Simulation summary

formula, space group, case, theory, calculated energy band gap [eV]
spinel cadmium indate, "Fd-3m, cubic", +1.5% uniaxial strain along [110], mBJ, 2.9
Ga2 La1 O6 Y1, "R32, rhombohedral", +2% uniaxial strain along [0001], PBEsol, 3.8